Computed values

At the r2SCAN meta-GGA level, one Sn interstitial in phosphorus-doped silica glass with one P per eight Si (charge +2, mean over cells' lowest sites) (remark: the glass is a bond-switching model) shows a net Bader charge of Sn of 1.55 e and a total magnetization of 0.0 μ_B.

At the r2SCAN meta-GGA level, an extra Sn atom in porous organosilicate glass (SiCOH) with two methyl groups to three Si (charge +1, mean over cells' lowest sites) (remark: the glass is a bond-switching model) shows a net Bader charge of Sn of 0.83 e and a total magnetization of 1 μ_B.